Na₃CrH₇ (No. 8) | r2SCAN meta-GGA | net spin moment: 0.00 μB per atom